Simulation summary

RaBiO2I [Cmcm] was studied in HSE06, where its calculated least direct gap equals 4.05 eV.
Within HSEsol, LaInSe2 [Amm2, no. 38] is found to have a calculated least direct gap of 0.68 eV and a density of 6.69 g/cm³.